DFT results

## CH3OH(ad) → CH2OH(ad) + H(ad) on EtCp/Ir(111) (EtCp precoverage 1.9 × 10¹⁴ cm⁻²), 1.61 nm² surface supercell
RPBE//rev-vdW-DF2 results
remark: it binds differently on the clean surface; the clean surface's cell may differ in width
energy of the transition state less that on the clean surface, both relative to the gas: 0.31 eV

## SiHCl3* → SiHCl2* + Cl* step on Ni/Si-terminated NiSi(111) carrying 1.3 preadsorbed N,N'-diisopropylacetamidinate (iPr-amd) ligands per nm², 1.54 nm² cell, iPr-amd: N,N'-diisopropylacetamidinate
optB88-vdW//rev-vdW-DF2 results
remark: the same calculation in rev-vdW-DF2 missed its lab check on clean surfaces' barriers; a lower path, on which other bonds change too, may exist; the clean surface was searched harder than the layer; the clean surface's cell may differ in width
energy of the transition state less that on the clean surface, both relative to the gas: 0.30 eV

## the reaction CH3CH2OH* → CH2CH2OH* + H* on Mo(110) precovered with 8.9 Cl per nm², 1.12 nm² cell
r2SCAN+rVV10//rev-vdW-DF2 results
remark: the same calculation in rev-vdW-DF2 missed its lab check on clean surfaces' barriers; the layer rearranges into a higher form than its reference, and a lower one may exist; it binds differently on the clean surface
energy of the transition state less that on the clean surface, both relative to the gas: 1.82 eV

## CH3CH(CH3)OH(ads) → CH3CH(CH3)O(ads) + H(ads) on Me-amd-precovered (3.1 nm⁻²) Ru(0001), 1.59 nm² cell, Me-amd: N,N'-dimethylacetamidinate
optB88-vdW//rev-vdW-DF2 results
remark: the same calculation in rev-vdW-DF2 missed its lab check on clean surfaces' barriers; it binds differently on the clean surface; the clean surface's cell may differ in width
energy of the transition state less that on the clean surface, both relative to the gas: 0.48 eV

## reaction MoO2Br2* + H* → MoO2Br* + HBr* on Si-terminated tetragonal MoSi2(112) precovered with 7.3 H per nm², 1.24 nm² surface supercell
r2SCAN+rVV10//rev-vdW-DF2 results
remark: the same calculation in rev-vdW-DF2 missed its lab check on clean surfaces' barriers; the surface itself rearranges; the layer rearranges into a higher form than its reference, and a lower one may exist; the clean surface's value is doubtful
energy of the transition state less that on the clean surface, both relative to the gas: 0.41 eV

## reaction Ru(tmm)(CO)3* → Ru(tmm)(CO)2* + CO* on Al-terminated RuAl(100) precovered with 5.0 C2H5 per nm², 1.61 nm² cell, tmm: trimethylenemethane
r2SCAN+rVV10//rev-vdW-DF2 results
remark: the same calculation in rev-vdW-DF2 missed its lab check on clean surfaces' barriers; DFT didn't follow the whole path; it binds differently on the clean surface
energy of the transition state less that on the clean surface, both relative to the gas: 2.71 eV

## the reaction chd* → cyclo[CH2CHCHCHCHCH]* + H* on Rh(111) precovered with 1.9 (EtCp) per nm², 1.57 nm² cell, chd: 1,3-cyclohexadiene
rev-vdW-DF2 results
remark: this method missed its lab check on clean surfaces' barriers; the clean surface's cell may differ in width; the clean surface's value is doubtful
energy of the transition state less that on the clean surface, both relative to the gas: 0.40 eV

## surface reaction MoBr4(a) → MoBr3(a) + Br(a) on the Si termination of Mo3Si(110) in the presence of 8.9 preadsorbed Si atoms per nm², 1.35 nm² surface supercell
RPBE//rev-vdW-DF2 results
remark: the saddle has no imaginary mode on a rigid slab; the clean surface was searched harder than the layer
energy of the transition state less that on the clean surface, both relative to the gas: 0.63 eV